Within vdW-DF-cx, Zn2GaAl2 [I4/mmm] is found to have a calculated density of 5.36 g/cm3, an energy relative to the most stable decomposition products of 24 meV/atom and a Fermi-level density of states of 0.33 per eV per atom.
Ca1 Cl2 O2 [#164] was studied in r2SCAN+rVV10, where its calculated density equals 2.50 g/cm3, its energy relative to the most stable decomposition products equals 271 meV/atom and its energy of cohesion equals 3.55 eV per atom. In experiments on Ca1 Cl2 O2 (phase not stated), the density is 2.35 g/cm³ (298 K).
FeCoSi4 [Cmce] was studied in DFT-r2SCAN, where its calculated density equals 5.03 g/cm3, its energy relative to the most stable decomposition products equals 63 meV/atom, its energy of cohesion equals 4.96 eV per atom and its Fermi-level density of states equals 0.21 per eV per atom.
Ba1 P1 Rb1 [#129] was studied in r2SCAN+rVV10, where its calculated density equals 3.47 g/cm3, its energy relative to the most stable decomposition products equals 83 meV/atom and its energy of cohesion equals 3.02 eV per atom.
Within r2SCAN+rVV10, NaSnN [R3m] is found to have a calculated density of 4.98 g/cm3, an energy relative to the most stable decomposition products of 13 meV/atom and an energy of cohesion of 3.35 eV per atom.
half-Heusler TiCoSb [#216] was studied in DFT-r2SCAN, where its calculated density equals 7.57 g/cm3, its energy relative to the most stable decomposition products equals -280 meV/atom and its energy of cohesion equals 4.64 eV per atom.
HfPtSi [F-43m] was studied in DFT-r2SCAN, where its calculated density equals 11.92 g/cm3, its energy relative to the most stable decomposition products equals 54 meV/atom and its energy of cohesion equals 6.68 eV per atom.
Al5 As2 Bi1 Ga4 Sb6 [#1] was studied in DFT-r2SCAN, where its calculated density equals 4.97 g/cm3, its energy relative to the most stable decomposition products equals 36 meV/atom and its energy of cohesion equals 3.20 eV per atom.
Cu3 Li2 Na3 O12 Ti4 [#63] was studied in r2SCAN+U, where its calculated density equals 4.21 g/cm3 and its energy relative to the most stable decomposition products equals 3 meV/atom.
Within DFT-PBEsol, B1 Ni1 W1 [#62] is found to have a calculated density of 13.82 g/cm3, an energy relative to the most stable decomposition products of 12 meV/atom and a Fermi-level density of states of 0.57 per eV per atom.
Within DFT-r2SCAN, CaDy16HfSe7S20 [Cm] is found to have a calculated density of 5.46 g/cm3.
NaGaBiSb3 [Pnma] was studied in r2SCAN+rVV10, where its calculated density equals 6.03 g/cm3 and its energy of cohesion equals 2.73 eV per atom.
TiRuO4 [Cmmm] was studied in DFT-r2SCAN, where its calculated density equals 5.59 g/cm3, its energy relative to the most stable decomposition products equals 62 meV/atom, its energy of cohesion equals 5.92 eV per atom and its Fermi-level density of states equals 0.10 per eV per atom.
Al1 F5 Sn1 [#19] was studied in DFT-r2SCAN, where its calculated density equals 4.24 g/cm3, its energy relative to the most stable decomposition products equals 18 meV/atom and its energy of cohesion equals 4.83 eV per atom.
Sr4As2O [I4/mmm] was studied in r2SCAN+rVV10, where its calculated density equals 4.52 g/cm3, its energy relative to the most stable decomposition products equals -44 meV/atom and its energy of cohesion equals 4.27 eV per atom.
Within DFT-r2SCAN, ScMg3B8 [Fmmm] is found to have a calculated density of 2.92 g/cm3, an energy relative to the most stable decomposition products of 14 meV/atom, an energy of cohesion of 5.25 eV per atom and a Fermi-level density of states of 0.22 per eV per atom.
Within r2SCAN+U, MgNiO2 [I41/amd] is found to have a calculated density of 5.19 g/cm3 and an energy relative to the most stable decomposition products of -1 meV/atom.
Br1 Dy1 I3 In1 [#7] was studied in r2SCAN+rVV10, where its calculated density equals 5.07 g/cm3 and its energy relative to the most stable decomposition products equals 62 meV/atom.
Within r2SCAN+rVV10, Au1 In1 Sn2 Te8 Zn2 [#16] is found to have a calculated density of 6.17 g/cm3, an energy relative to the most stable decomposition products of 48 meV/atom and an energy of cohesion of 2.91 eV per atom.
Within r2SCAN+rVV10, Mg3 Rb2 Te4 [#6] is found to have a calculated density of 3.90 g/cm3, an energy relative to the most stable decomposition products of 17 meV/atom and an energy of cohesion of 3.07 eV per atom.
Within DFT-r2SCAN, B2 O4 Sr1 [#60] is found to have a calculated density of 3.35 g/cm3, an energy relative to the most stable decomposition products of 7 meV/atom and an energy of cohesion of 6.56 eV per atom.
O6 Rb1 Ru2 [#227] was studied in DFT-r2SCAN, where its calculated density equals 4.98 g/cm3, its energy relative to the most stable decomposition products equals 23 meV/atom, its energy of cohesion equals 4.57 eV per atom and its Fermi-level density of states equals 0.33 per eV per atom.
La3 P4 Th1 [#221] was studied in DFT-r2SCAN, where its calculated density equals 5.92 g/cm3, its energy relative to the most stable decomposition products equals 16 meV/atom, its energy of cohesion equals 5.73 eV per atom and its Fermi-level density of states equals 0.24 per eV per atom.
Within r2SCAN+rVV10, cristobalite-like GeSe2 [I-42d] is found to have a calculated density of 4.73 g/cm3, an energy relative to the most stable decomposition products of -34 meV/atom and an energy of cohesion of 3.46 eV per atom. Measurements on GeSe2 (orthorhombic) find a density of 4.345 g/cm³. Measurements on GeSe2 (phase not stated) find a cohesive energy of 3.14 eV per atom (heats of formation).
Within r2SCAN+rVV10, Cl1 Hf4 S7 [#156] is found to have a calculated density of 6.07 g/cm3, an energy relative to the most stable decomposition products of 34 meV/atom, an energy of cohesion of 5.94 eV per atom and a Fermi-level density of states of 0.38 per eV per atom.
Cu1 Te3 Th1 Tl1 [#63] was studied in r2SCAN+rVV10, where its calculated density equals 7.69 g/cm3, its energy relative to the most stable decomposition products equals -10 meV/atom and its energy of cohesion equals 4.26 eV per atom.
Within r2SCAN+U, Mn9 Nd7 O28 [#6] is found to have a calculated density of 6.31 g/cm3 and an energy relative to the most stable decomposition products of 33 meV/atom.
CuMg2InTe4 [I-42m] was studied in r2SCAN+rVV10, where its calculated density equals 4.84 g/cm3, its energy relative to the most stable decomposition products equals 24 meV/atom and its energy of cohesion equals 3.21 eV per atom.
Hf4SeS3 [P-6m2] was studied in DFT-r2SCAN, where its calculated density equals 10.44 g/cm3, its energy relative to the most stable decomposition products equals 11 meV/atom, its energy of cohesion equals 6.19 eV per atom and its Fermi-level density of states equals 0.06 per eV per atom.
Within r2SCAN+rVV10, Si1 Tc4 Y1 [#63] is found to have a calculated density of 8.42 g/cm3, an energy of cohesion of 6.31 eV per atom and a Fermi-level density of states of 0.686 per eV per atom.
Within r2SCAN+rVV10, Ge1 K10 O16 P4 [#1] is found to have a calculated density of 2.74 g/cm3 and an energy of cohesion of 4.73 eV per atom.
Within r2SCAN+rVV10, Cu1 Mg1 Sn1 [#62] is found to have a calculated density of 5.94 g/cm3, an energy relative to the most stable decomposition products of 52 meV/atom, an energy of cohesion of 3.26 eV per atom and a Fermi-level density of states of 0.27 per eV per atom.